Computed values

We ran DFT (PBEsol) on AlB2P2Sb (P3m1) and found that its bulk modulus is 107 GPa.